transition-state theory on ωB97M-V//r²SCAN+rVV10 gives the reaction O-H* + Hf(MeCp)2Me(OMe) → O-Hf(MeCp)2Me* + MeOH (Hf(MeCp)2Me(OMe) = methoxo(methyl)bis(methylcyclopentadienyl)hafnium) at a full inhibitor layer of acetic acid (bound by AcOH + OH* → C2H3O2* + H2O; 3.4 per nm²) on a-SiO₂ with a surface OH coverage of 4.1 per nm² (supercell area 1.45 nm², p_gas = 10 Pa) (remark: not checked against measurements; a spectator ligand has slipped on or left its metal; from a constrained structure, not a true saddle; one patch of a glass that a learned potential made; the slab has a lower form; with estimated vibrations) a log10(k/s⁻¹) from the adsorbed state at 250 °C of -10.1.